DFT results

InSbO₃ (space group No. 160), at 4.5 gigapascals by DFT (PBEsol) => theoretical bandgap 3.26 eV
ZrPtPdZn (space group Imm2), on the lattice of ZrPtNiZn by PBEsol+SOC => mean density of states in a window of roughly ±0.2 eV centred on EF 0.554 states/eV per atom
AlPd2Cu (space group Fm-3m) by r2SCAN meta-GGA => theoretical bandgap 0.00 eV
Cd₅OSe₄ (space group No. 119) by DFT-LDA => C13 62.21 GPa, C33 68.46 GPa, C44 17.05 GPa, ν_VRH 0.402, polycrystalline longitudinal sound velocity 3.805 km s⁻¹, isotropic aggregate VS 1.541 km s⁻¹
Al₃GaN₄ (space group No. 221) by DFT (PBEsol) => directionally averaged lattice thermal conductivity κL at room temperature 34.66 W m⁻¹ K⁻¹, average lattice thermal conductivity of the isotopically pure crystal at room temperature 34.91 W m⁻¹ K⁻¹
ZnIn (space group No. 194) by DFT-LDA => theoretical bandgap 0.00 eV
InGaAl2P2Sb2 (space group P2), +2.4% biaxial strain in the (001) plane by r2SCAN meta-GGA => energy relative to the unstrained structure 8.896 meV per atom, average in-plane stress (tensile positive) 2.234 GPa
Pb₂SnSSe₂ (space group No. 164), +2% (101̄0) biaxial strain, out-of-plane dimension fixed by HISS => theoretical direct band gap 0.656 eV, energy relative to the unstrained structure 8.730 meV per atom, average in-plane stress (tensile positive) 2.430 GPa
NaIrSe₂ (space group No. 166) by r2SCAN meta-GGA => volume per atom 20.5 Å³ per atom
InBiO₂ (space group No. 194), (112̄0) plane strained biaxially by -3.6% by BEEF-vdW => volume per atom 17.0 Å³ per atom
Cd₄ZnS₄Se (space group No. 160), (0001) plane strained biaxially by +1.2% by PET-OMat-S (machine-learned potential) => volume per atom 26.0 Å³ per atom
Sn2AsS (space group R-3m) by DFT (PBEsol) => product of resistivity and electron mean free path along the c direction 12.24 10⁻¹⁶ Ω m²